When an O atom (bonded to 1 In and 2 Ga at 1.82 to 2.23 Å) in InGaZnO4 quenched into the amorphous state at 3 K ps⁻¹ (defect-free, quenched sample 4) is calculated with r2SCAN with semicore states (remark: such values missed their lab check; a learned potential made the glass), the nuclear quadrupole coupling constant C_Q of ¹⁷O is 5.40 MHz.

We ran r2SCAN on an O atom (bonded to 4 In at 2.17 to 2.30 Å) in a-In–Ga–Zn–O with cation ratio In:Ga:Zn = 10:1:1 (defect-free, quenched sample 2) (remark: such values missed their lab check; a learned potential made the glass) and found that its nuclear quadrupole coupling constant C_Q of ¹⁷O is 3.23 MHz and its electric-field-gradient (EFG) asymmetry η is 0.21.

We ran HSE06 on r2SCAN geometries on an O atom (bonded to 1 In, 1 Ga and 1 Zn; 3.85 Å from the defect) at interstitial H (charge +1; as a hydroxyl; nearest metals Ga at 2.4 Å, Zn at 2.7 Å, Zn at 2.8 Å, Zn at 2.9 Å and Ga at 3.0 Å) in amorphous In-Ga-Zn oxide (In:Ga:Zn = 3:1:1) (remark: such values missed their lab check; a learned potential made the glass) and found that its nuclear quadrupole coupling constant C_Q of ¹⁷O is 3.71 MHz.

When an O atom (bonded to 2 In and 2 Zn at 1.91 to 2.16 Å) in amorphous In-Ga-Zn oxide (In:Ga:Zn = 2:1:2) (defect-free, quenched sample 3) is calculated with r2SCAN with semicore states (remark: such values missed their lab check; a learned potential made the glass), the nuclear quadrupole coupling constant C_Q of ¹⁷O is 2.60 MHz.

We ran r2SCAN with semicore states on an O atom (bonded to 1 Ga and 3 Zn at 1.88 to 2.25 Å) in a-In–Ga–Zn–O with cation ratio In:Ga:Zn = 1:3:6 (defect-free, quenched sample 2) (remark: such values missed their lab check; a learned potential made the glass; the sign means little, as η is near 1) and found that its nuclear quadrupole coupling constant C_Q of ¹⁷O is 2.90 MHz.

We ran r2SCAN on an O atom (bonded to 1 In and 3 Zn; 2.39 Å from the defect) at interstitial H (charge +1; as a hydroxyl; nearest metals Zn at 2.3 Å, Zn at 2.4 Å, Zn at 2.4 Å, Zn at 2.5 Å and Zn at 2.9 Å) in amorphous In-Zn oxide (In:Zn = 1:5) (remark: such values missed their lab check; a learned potential made the glass; includes a lasting rearrangement of the glass) and found that its nuclear quadrupole coupling constant C_Q of ¹⁷O is 1.66 MHz and its electric-field-gradient (EFG) asymmetry η is 0.66.

We ran HSE06 on r2SCAN geometries on an O atom (bonded to 3 Ga at 1.83 to 1.95 Å) in amorphous Ga2O3 (defect-free, quenched sample 4) (remark: such values missed their lab check; a learned potential made the glass) and found that its nuclear quadrupole coupling constant C_Q of ¹⁷O is 7.01 MHz.

We ran r2SCAN on an O atom (bonded to 3 In and 1 Zn at 1.89 to 2.39 Å) in amorphous In-Zn oxide (In:Zn = 1:1) (defect-free, quenched sample 4) (remark: such values missed their lab check; a learned potential made the glass) and found that its nuclear quadrupole coupling constant C_Q of ¹⁷O is 2.35 MHz and its electric-field-gradient (EFG) asymmetry η is 0.88.

When an O atom (bonded to 3 In; 3.87 Å from the defect) at interstitial H (charge -1; as H on metal; nearest metals In at 1.7 Å, In at 2.4 Å, In at 3.1 Å, Zn at 3.3 Å and Zn at 3.6 Å) in a-In–Ga–Zn–O with cation ratio In:Ga:Zn = 4:2:3 is calculated with HSE06 on r2SCAN geometries (remark: such values missed their lab check; a learned potential made the glass; usually not the lowest form at this charge), the nuclear quadrupole coupling constant C_Q of ¹⁷O is 4.66 MHz.

When an O atom (bonded to 1 In and 3 Zn at 1.91 to 2.21 Å) in amorphous indium zinc oxide with an atomic In:Zn ratio of 1:2 (defect-free, quenched sample 2) is calculated with HSE06 on r2SCAN geometries (remark: such values missed their lab check; a learned potential made the glass), the nuclear quadrupole coupling constant C_Q of ¹⁷O is 5.00 MHz.

When an O atom (bonded to 3 In and 1 Zn; 3.85 Å from the defect) at an O vacancy holding one H (charge -1; as H on metal; the missing O was bonded to 2 In and 1 Ga; nearest metals Ga at 1.5 Å, In at 1.7 Å, In at 2.3 Å, Ga at 3.8 Å and In at 3.9 Å) in a-In–Ga–Zn–O with cation ratio In:Ga:Zn = 2:1:1 is calculated with LAK on r2SCAN geometries (remark: such values missed their lab check; a learned potential made the glass; metals trap two of the electrons, and in HSE06 such forms are almost never as stable as charge +1), the nuclear quadrupole coupling constant C_Q of ¹⁷O is -1.80 MHz.

We ran r2SCAN on an O atom (bonded to 1 In and 2 Ga at 1.84 to 2.11 Å) in amorphous In-Ga-Zn oxide (In:Ga:Zn = 1:3:2) (defect-free, quenched sample 5) (remark: such values missed their lab check; a learned potential made the glass) and found that its nuclear quadrupole coupling constant C_Q of ¹⁷O is 5.41 MHz and its electric-field-gradient (EFG) asymmetry η is 0.50.

We ran LAK on r2SCAN geometries on an O atom (bonded to 1 In, 2 Ga and 1 Zn at 1.94 to 2.22 Å) in a-In–Ga–Zn–O with cation ratio In:Ga:Zn = 1:1:2 (defect-free, quenched sample 1) (remark: such values missed their lab check; a learned potential made the glass) and found that its nuclear quadrupole coupling constant C_Q of ¹⁷O is -1.31 MHz.

When an O atom (bonded to 2 Ga and 1 Zn; 3.71 Å from the defect) at interstitial H (charge -1; as a hydroxyl; nearest metals Ga at 2.4 Å, Ga at 2.4 Å, Ga at 2.5 Å, Ga at 2.5 Å and Ga at 2.6 Å) in amorphous gallium zinc oxide with an atomic Ga:Zn ratio of 2:1 is calculated with HSE06 on r2SCAN geometries (remark: such values missed their lab check; a learned potential made the glass; metals trap two of the electrons, and in HSE06 such forms are almost never as stable as charge +1), the nuclear quadrupole coupling constant C_Q of ¹⁷O is 4.31 MHz.

When an O atom (bonded to 3 Ga; 1.62 Å from the defect) at interstitial H (charge +1; as a hydroxyl; nearest metals Ga at 2.4 Å, Ga at 2.6 Å, In at 2.6 Å, Ga at 2.8 Å and Ga at 2.9 Å) in a-In–Ga–Zn–O with cation ratio In:Ga:Zn = 1:4:1 is calculated with r2SCAN (remark: such values missed their lab check; a learned potential made the glass; includes a lasting rearrangement of the glass), the nuclear quadrupole coupling constant C_Q of ¹⁷O is 4.22 MHz and the electric-field-gradient (EFG) asymmetry η is 0.22.

When an O atom (bonded to 2 In and 2 Zn; 3.16 Å from the defect) at an O vacancy holding one H (charge +1; as H on metal; the missing O was bonded to 3 In and 1 Zn; nearest metals In at 1.9 Å, In at 2.5 Å, In at 2.5 Å, Zn at 2.6 Å and In at 3.3 Å) in a-In–Ga–Zn–O with cation ratio In:Ga:Zn = 5:1:3 is calculated with LAK on r2SCAN geometries (remark: such values missed their lab check; a learned potential made the glass; includes a lasting rearrangement of the glass), the nuclear quadrupole coupling constant C_Q of ¹⁷O is -1.74 MHz.